crystal & space group & case & functional & result \\
\hline
CaHoCuSe$_{3}$ & Cmcm, #63 & - & r²SCAN & atomic volume 23.0 Å3/atom \\
PuBrCl3 & Cmcm & - & r2SCAN+rVV10 & hole effective mass along the b axis 1.4 m0; a-axis hole effective mass 13 m0; hole effective mass along c 20 m0 \\
CsRb$_2$LiO$_2$ & Pnnm, #58 & - & r2SCAN+rVV10 & m$_{e}$* along a 0.39 m0; c-axis electron effective mass 0.40 m0; effective electron mass in the b direction 0.42 m0 \\
IrPt$_{4}$Zn$_{5}$ & P4/mmm, #123 & - & r²SCAN & plasma energy ħω_p 6.57 eV; rms electron group velocity at E$_{F}$ 9.13 ×10⁵ m/s; product of resistivity and mean free path 11.0 ×10⁻¹⁶ Ω m²; lowest free-carrier plasma energy 6.56 eV; maximum plasma energy ħω_p 6.57 eV; ρ × λ (best axis) 10.9 ×10⁻¹⁶ Ω m² \\
Sc$_{2}$CoZn & Fm$\bar{3}$m, #225 & - & r2SCAN+SOC & total spin magnetisation (μ₀M_spin) 0.09 T \\
Fe$_{2}$Pt & Pnma, #62 & - & r²SCAN & per-atom electron population of the occupied Fe(3d) states 6.6; iron 3d band centre (filled states only, Fermi level at zero) -3.01 eV; per-atom electron population of the occupied Pt(5d) states 9.1; platinum 5d band centre (filled states only, Fermi level at zero) -3.93 eV \\
Sc2InS4 & Fd-3m & - & r²SCAN & per-atom electron population of the occupied Sc(3d) states 1.6; per-atom electron population of the occupied In(5s) states 1.2; indium 5s band centre (filled states only, Fermi level at zero) -6.70 eV; per-atom electron population of the occupied In(5p) states 1.4; per-atom electron population of the occupied S(3p) states 4.8; sulfur 3p band centre (filled states only, Fermi level at zero) -4.48 eV \\
Y$_{2}$MgCoO$_{6}$ & R$\bar{3}$, #148 & - & r2SCAN+U & ΔH$_{f}$ -2.86 eV atom⁻¹ \\
SrZrO$_{3}$ & P4/mbm, #127 & - & r²SCAN & basal-plane hole effective mass 2.8 m0; hole effective mass along c 0.97 m0 \\
cubic Laves phase CaRh$_{2}$ & - & - & r²SCAN & bulk modulus B$_{0}$ 137 GPa \\
K$_{4}$Au$_{2}$BiAs & Amm2, #38 & - & r2SCAN+rVV10 & ΔE$_{hull}$ 8 meV atom⁻¹; cohesion energy 2.65 eV atom⁻¹; density 5.48 g/cm^3; heat of formation with spin-orbit effects included -0.524 eV atom⁻¹ \\
La$_{2}$RhIrSn$_{4}$ & Amm2, #38 & tin-119 Mössbauer spectra & r²SCAN & average isomer shift relative to CaSnO$_{3}$ or SnO$_{2}$ 1.74 mm/s \\
La$_{3}$Mg$_{2}$Co$_{2}$ & C2/m, #12 & - & r²SCAN & La 5d partial density of states at the Fermi level per eV per La atom 1.05; La 4f partial density of states at the Fermi level per eV per La atom 0.092; Co 3d partial density of states at the Fermi level per eV per Co atom 0.32 \\
ordered In$_{0.875}$Al$_{0.125}$As & F$\bar{4}$3m, #216 & - & r2SCAN+rVV10 & mean Bader atomic volume of indium 23.2 Å3; mean Bader atomic volume of aluminum 8.3 Å3; mean Bader atomic volume of arsenic 33.4 Å3 \\
ZnGa4Al5 & Pmmm & - & r²SCAN & bulk resistivity times mean free path along the axis where the product is largest 6.07 ×10⁻¹⁶ Ω m² \\
La6Ir3Sb & P21/m & - & r²SCAN & per-atom electron population of the occupied La(5d) states 2.1; lanthanum 5d band centre (filled states only, Fermi level at zero) -2.30 eV; per-atom electron population of the occupied La(4f) states 0.2; lanthanum 4f band centre (filled states only, Fermi level at zero) -2.22 eV; per-atom electron population of the occupied Ir(5d) states 8.0; iridium 5d band centre (filled states only, Fermi level at zero) -2.68 eV \\
Ba$_{2}$AgBiO$_{6}$ & C2/m, #12 & - & r2SCAN+SOC & r2SCAN E$_{g}$ w/ SOC 0.86 eV \\
Th$_{3}$SnC & Cmcm, #63 & - & r²SCAN & Re(ε) at 633 nm -2.8; ε$_{2}$ at 633 nm 22 \\
NH4AmHP3O10 & P-1 & - & r2SCAN+rVV10 & magnetic moment 0.30 μB per atom \\
Y$_{3}$NiZn$_{2}$Al$_{3}$ & P$\bar{6}$2m, #189 & - & r²SCAN & ΔH$_{f}$ -0.58 eV atom⁻¹ \\
Ca$_{6}$Mg$_{5}$Al$_{2}$Si$_{11}$O$_{36}$ & P1, #1 & - & r²SCAN & ΔE$_{hull}$ 5 meV atom⁻¹; cohesion energy 6.24 eV atom⁻¹; density 3.30 g/cm^3 \\
Tl$_{2}$Pb$_{2}$Ge$_{2}$O$_{7}$ & P$\bar{3}$m1, #164 & - & r²SCAN & m*$_{DOS}$ (electrons) 0.77 m0; effective density of states for electrons at T = 300 K 1.7e+19 per cm³; energy offset of the second conduction band from the first 1.35 eV; effective mass of a hole (m*$_{h}$) 2.0 m0; effective hole mass for density of states calculations 5.2 m0; valence band effective density of states N$_{v}$ at 300 K 3e+20 per cm³ \\
ScIrO$_{4}$ & P2$_{1}$/c, #14 & - & r²SCAN & pressure derivative of the band gap 0.9 meV/GPa; calculated dE_g/d ln V -0.17 eV; slope of ln(magnetic moment) vs. ln(volume) 0.61; bulk modulus 192 GPa \\
LiSnCl$_{3}$ & R3c, #161 & - & HSE & calculated smallest direct gap 4.66 eV; calculated E$_{g}$^SOC 4.54 eV; calculated minimum direct band gap with spin-orbit coupling 4.61 eV \\